Computed values

| Formula | Case | Functional | Remark | Hf 4f7/2 core-electron binding energy (CEBE) from the adsorbate-free substrate's vacuum level on a scale anchored to one measured line [eV] |
|---|---|---|---|---|
| amorphous HfO2 with 6.7 OH per nm² | surface Hf atom (bonded to 6 O, and to N of the adsorbate; 3.2 Å below the adsorbate-free surface's top heavy atom) beside intact adsorbed NEt3, coverage 0.84 per nm² | r2SCAN ΔSCF on r2SCAN+rVV10 geometries | its lab check passed, but had no case like this; one small patch, and a learned potential made the glass; its calibration, in a metal, may not carry over; less sure for a transition metal in a compound | 20.79 |